Computed values

Within GGA-PBEsol, an Ir-on-Co substitution in B2 CoSc (on 1 of 16 sublattice sites) (remark: doubtful) is found to have a substitution energy of -1.32 eV.

Within GGA-PBEsol, a Ru-on-Sn substitution in L12 Ni3Sn (on 1 of 8 sublattice sites) is found to have a substitution energy of 1.90 eV.

Within GGA-PBEsol, a W-on-Ti substitution in Mg2TiPd9 intermetallic (space group P4/mmm, no. 123) (on 1 of 4 sublattice sites) (remark: doubtful) is found to have a substitution energy of 1.81 eV.

Within GGA-PBEsol, a P-on-Te substitution (3-fold site) in iron telluride Fe3Te4 (space group R-3, no. 148) (on 1 of 16 sublattice sites) is found to have a substitution energy of 0.18 eV.

Within GGA-PBEsol, a Cd-on-Al substitution (site 3 of 4) in Ti2TaAl9 intermetallic (space group P-1, no. 2) (on 1 of 18 sublattice sites) is found to have a substitution energy of 1.26 eV.

Within PET-OMat-S (machine-learned potential), a Bi-on-Ta substitution (site 2 of 2) in ordered TaW0.5Mo0.5N2 (space group P2/m, no. 10) (on 1 of 8 sublattice sites) is found to have a substitution energy of 6.63 eV.

An In-on-Ge substitution (site 1 of 3) in ordered Ge0.6Si0.4 (space group C2/c, no. 15) (on 1 of 18 sublattice sites) was studied in DFT-LDA (remark: doubtful: it includes the strain energy of another functional's geometry), where its substitution energy equals 0.93 eV.

Within MACE-MPA-0 (machine-learned potential), As substituting for N (next to 3 Ta and 2 Y) in YTa2N4 (space group Cmcm) (1 in 24) is found to have a substitution energy of 4.67 eV.

A Mg-on-Mo substitution in molybdenum monoboride (space group C2/c, no. 15) (on 1 of 14 sublattice sites) was studied in GGA-PBEsol, where its substitution energy equals 1.19 eV.

Within r²SCAN, Ca substituting for Mg (site 2 of 3) in SrMg9Y2 (space group C2/m) (1 in 27) (remark: doubtful: it includes the strain energy of another functional's geometry) is found to have a substitution energy of 0.52 eV.

A Ti-on-Nb substitution (site 4 of 4) in magnesium niobium oxide MgNb4O10 (space group P1, no. 1) (on 1 of 8 sublattice sites) was studied in AM05, where its substitution energy equals -1.33 eV.

Within r2SCAN+D3(BJ)-ATM, a K-on-Ba substitution (14-fold site) in Ba5Bi3 intermetallic (space group P63/mcm, no. 193) (on 1 of 20 sublattice sites) is found to have a substitution energy of 0.46 eV.

A P-on-Se substitution (site 1 of 5) in Se5TaTe3W3 (space group P3m1, no. 156) (on 1 of 15 sublattice sites) was studied in r2SCAN+rVV10, where its substitution energy equals 1.14 eV.

Within SevenNet-0 (machine-learned potential), an Ag-on-Pt substitution in Sr6RhPt intermetallic (space group P-31c, no. 163) (on 1 of 4 sublattice sites) is found to have a substitution energy of 1.51 eV.

Within HSE, a Zn-on-Ga substitution in VRh3Ga2 intermetallic (space group P4/mmm, no. 123) (on 1 of 8 sublattice sites) is found to have a substitution energy of 0.44 eV.

A W-on-Mo substitution in hafnium zirconium molybdenum nitride HfZrMoN3 (space group P63mc, no. 186) (on 1 of 8 sublattice sites) was studied in N12 (remark: doubtful: it includes the strain energy of another functional's geometry), where its substitution energy equals 0.18 eV.